DFT results

Formula  Symmetry  System  Method  Remark  Result
intermetallic SrPd5  P6/mmm  -  vdW-DF-cx  -  electronic density of states near the Fermi level (within about 0.4 eV) 0.799 states/eV per atom
Zn5SSe4  I-4m2  (100) surface, 5.9 Å film  PBEsol  -  ionization energy 5.67 eV
In2PAs  P3m1  (11-20) surface, 8.4 Å film  PBE  -  ionization energy 5.17 eV
Ta3Mo2CrN6 (tantalum molybdenum chromium nitride)  P3m1  substitutional O impurity at the N site (ON) (site 6 of 6), O doping level: 16.7%  PBEsol  -  electronic density of states near the Fermi level (within about 0.4 eV) 0.476 states/eV per atom
H2 O6 V2 Zr1  P-3m1  isolated sheet, layer number N = 1  PBEsol  doubtful: it includes the strain energy of another functional's geometry  formation enthalpy -2.06 eV/atom
Ta2Si3C5  I-4m2  N substituting for C (site 2 of 3), 10% N  PBEsol  -  a 3.163 Å; lattice parameter c 23.43 Å; ⟨d⟩ from the doped site to its 4 NNs 1.969 Å; ΔV/V (per-atom volumes) -1.161 %
intermetallic MnFeNi2(100) surface  I-4m2  t_film = 5.2 Å  PET-OMat-S (machine-learned potential)  not the ground state  surface energy 2.30 J/m2
YF3 (yttrium(III) fluoride)  Pnma  (010) surface plane, t_film = 3.5 Å  PBE0@PBE  -  calculated band gap E_g 9.84 eV